First-principles data

1. clean GaAs(110) surface, surface Ga atom (bonded to 2 As, and to F of the adsorbate; 0.3 Å below the adsorbate-free surface's top heavy atom) beside reacted NF3 (split into FN (on As and Ga) and 2 × F (on Ga)), θ = 0.74 nm⁻²: r2SCAN ΔSCF on r2SCAN+rVV10 geometries (remark: its lab check passed, but had no case like this; other products may be lower) core-level Ga 2p3/2 binding-energy shift (relative to the substrate's own line) 0.38 eV, initial-state part of the Ga 2p3/2 shift (relative to the substrate's own line) -0.13 eV, final-state (screening) part of the Ga 2p3/2 shift (relative to the substrate's own line) 0.51 eV
2. amorphous InGaZnO4 with 6.9 OH per nm², surface Ga atom (bonded to 3 O, and to N of the adsorbate; 1.1 Å below the adsorbate-free surface's top heavy atom) beside the adsorbed product of the step O-Hf(NEtMe)3* + H2O → O-Hf(NEtMe)2(OH)* + HNEtMe (earlier: Hf(NEtMe)4 binds at O-H and loses NEtMe as HNEtMe), coverage 0.86 per nm²: PBEsol ΔSCF on r2SCAN+rVV10 geometries (remark: its lab check passed, but had no case like this; one small patch, and a learned potential made the glass; the surface is metastable, as it has a lower form; the product may have lower forms) core-level Ga 2p3/2 binding-energy shift (relative to the substrate's own line) 0.22 eV
3. pristine β-Ga2O3(010), surface Ga atom (bonded to 4 O; 0.1 Å below the adsorbate-free surface's top heavy atom; one of 2 alike) beside reacted SiHMe3 (split into C3H9Si (on O) and H (on Ga)), θ = 0.73 nm⁻²: PBEsol ΔSCF on r2SCAN+rVV10 geometries (remark: its lab check passed, but had no case like this; the surface is metastable, as it has a lower form; other products may be lower) core-level Ga 2p3/2 binding-energy shift (relative to the substrate's own line) 0.10 eV
4. clean In0.5Ga0.5As(110) surface, surface Ga atom (bonded to 3 As, and to O of the adsorbate; 0.5 Å below the adsorbate-free surface's top heavy atom) beside intact adsorbed O3, θ = 0.69 nm⁻²: PBEsol ΔSCF on r2SCAN+rVV10 geometries (remark: its lab check passed, but had no case like this; the alloy is an ordered stand-in; at best metastable, as a reacted form is lower) core-level Ga 2p3/2 binding-energy shift (relative to the substrate's own line) -0.46 eV
5. clean GaN(10-10) surface, surface Ga atom (bonded to 3 N, and to P of the adsorbate; 0.1 Å below the adsorbate-free surface's top heavy atom) beside intact adsorbed PH3, θ = 1.01 nm⁻²: PBEsol ΔSCF on r2SCAN+rVV10 geometries (remark: its lab check passed, but had no case like this) core-level Ga 2p3/2 binding-energy shift (relative to the substrate's own line) 0.39 eV
6. α-cristobalite SiO2(101) with 4.9 OCH3 per nm², Ga atom (in C2H6Ga; bonded to 2 C, and to O of the surface) of reacted GaMe3 (split into C2H6Ga (on O) and C2H6 (with CH3 from the slab, with no bond to the surface)), coverage 0.61 per nm²: r2SCAN ΔSCF on r2SCAN+rVV10 geometries (remark: not checked against measurements; other products may be lower) core-level Ga 2p3/2 binding-energy shift (relative to Ga bonded to 3 C in gaseous GaMe3) -1.25 eV, initial-state part of the Ga 2p3/2 shift (relative to Ga bonded to 3 C in gaseous GaMe3) -0.61 eV, final-state (screening) part of the Ga 2p3/2 shift (relative to Ga bonded to 3 C in gaseous GaMe3) -0.64 eV